Simulation summary

Q: What does vdW-DF2 give for NaTl-type GaLi (-2% biaxial strain in the (001) plane) (remark: doubtful)?
A: The density of states within about 0.2 eV of the Fermi level is 0.202 states/eV per atom.